Calculated properties

According to RPBE on rescaled r²SCAN geometries, carbon trapped by the zirconium vacancy in ZrSi2 (zirconium silicide) (space group Cmcm, orthorhombic) (remark: not checked against measurements) has a log₁₀(N_vac/N_host) for a trapped C fraction of 0.5 at T = 100 °C of -15.7, a log₁₀(N_vac/N_host) for a trapped C fraction of 0.5 at T = 400 °C of -9.0 and a log₁₀(N_vac/N_host) for a trapped C fraction of 0.5 at T = 800 °C of -5.9.

According to RPBE on rescaled r²SCAN geometries, carbon trapped by the silicon vacancy in TaSi2 (tantalum silicide) (space group P6_222, hexagonal) (remark: not checked against measurements) has a log₁₀(N_vac/N_host) for a trapped C fraction of 0.5 at T = 100 °C of -26.7, a log₁₀(N_vac/N_host) for a trapped C fraction of 0.5 at T = 400 °C of -15.5 and a log₁₀(N_vac/N_host) for a trapped C fraction of 0.5 at T = 800 °C of -10.3.